formula & symmetry & system & theory & ΔE vs. the undeformed cell [meV/atom] & average in-plane stress (σ$_{xx}$ + σ$_{yy}$)/2 (tensile > 0) [GPa] \\
\hline
InVN2Cl2 & Cm & -1% biaxial strain in the (100) plane & DFT (LDA) & 1.403 & -1.322 \\
ordered Mg$_{0.5}$Cd$_{0.5}$S$_{0.5}$Se$_{0.5}$ & P3m1 & (10-10) in-plane biaxial strain of -0.8% & AM05 & 0.823 & -0.542 \\